According to r²SCAN+rVV10, chalcopyrite CdSnP2 has a r2SCAN-BTE κl ∥ a at 300 K of 16.82 W/mK, a κ_lat,b (300 K, BTE, r2SCAN) of 16.82 W/mK, a c-axis lattice thermal conductivity at 300 K from the Boltzmann transport equation with r2SCAN of 16.98 W/mK, a r2SCAN BTE mean free path Λ50 at 50% thermal conductivity accumulation at 300 K of 329.3 nm, a direction-averaged phonon thermal conductivity of the isotopically pure crystal at 300 K from the Boltzmann transport equation with r2SCAN of 17.64 W/mK and a four-phonon scattering rate of heat-carrying phonons normalized to their total rate at 300 K (Boltzmann equation, r2SCAN functional) of 18.1 %. Experiment gives it a thermal conductivity of 14 W/(m K) (chalcopyrite, 300 K).
According to r²SCAN, averaged at 300 K, over all directions, In3Ga5O12 [Ia-3d] has an avg. mh* of 8.01 m₀.